First-principles data

Crystal & Space group & Case & Method & Remark & Result \\
\hline
InAl2GaN2Sb2 & Pm & - & DFT (r2SCAN) & without LO-TO splitting & highest optical phonon frequency at Γ 737 1/cm \\
intermetallic ZrNbAl₄ & F4̄3m & ε_biax = +0.5% in the (001) plane & DFT (LDA) & - & density of electronic states g(E) within roughly 0.2 eV on either side of the Fermi level 0.392 states/eV per atom \\
CaLaPdZn & F-43m & - & MACE-MPA-0 (machine-learned potential) & - & cell volume per atom 24.8 Å³/atom \\
AlScSb₂S₆ & R3m & - & HSE06+D3(BJ) & - & calculated band gap Eg 1.30 eV \\
sodium gallium oxide (NaGaO₂) & I4̄2d & - & mTASK & - & calculated band gap Eg 5.31 eV \\
Ga₂In₂P₃Sb & Cmm2 & - & DFT (r2SCAN) & - & ΔEf -0.32 eV per atom \\
W & Pm3̄n & biaxially strained by +1.5% in the (001) plane, cell otherwise fixed & DFT (PBEsol) & - & density of electronic states g(E) within roughly 0.2 eV on either side of the Fermi level 0.317 states/eV per atom; strain energy 17.08 meV/atom; average in-plane stress (tensile positive) 11.01 GPa \\
tantalum silicide (TaSi) & P2₁3 & - & DFT (r2SCAN) & - & νH 0.277; polycrystalline longitudinal sound velocity 5.603 km s⁻¹; isotropic aggregate VS 3.111 km s⁻¹; elastic Debye temperature θD 411.1 K \\